Simulation summary

With B3LYP, we obtain for Pb8Sn2S5Se5 (space group P-1) a computed widest band gap in the vicinity of the Fermi level of 0.794 eV and a computed E_LUMO − E_HOMO of 0.794 eV.
Calculations on the Ta2NbWC4 (110) surface (space group P4mm) (4.4 Å thick film) with DFT-PBEsol yield an electronic density of states near the Fermi level (within about 0.2 eV) of 0.413 states/eV per atom.
Calculations on MoWCo4Ni2 (space group Cmmm) with DFT-HSE06 yield an electronic density of states near the Fermi level (within about 0.4 eV) of 0.579 states/eV per atom, a G_Hill of 138.7 GPa, a Young's modulus E in the Hill approximation of 359.5 GPa, a largest normal-mode wavenumber at the simulation cell's Brillouin-zone center of 274.6 cm⁻¹, an energy relative to the composition-weighted average of WCo2Ni and MoCo2Ni in their I4/mmm forms of 0.128 meV/atom and a ν_H of 0.296.
Calculations on Nb6Fe7 (space group R-3m) with DFT-HSE06 yield an electronic density of states near the Fermi level (within about 0.4 eV) of 0.550 states/eV per atom, a spin polarisation in the vicinity of the Fermi level of 39.57 % and a largest local spin magnetic moment μ_spin of 3.098 μB.